KLiP₂S₆ (P1) / DD-r2SCANH / difference between the lowest direct and fundamental band gaps (E_dir − Eg) in DD-r2SCANH 0.10 eV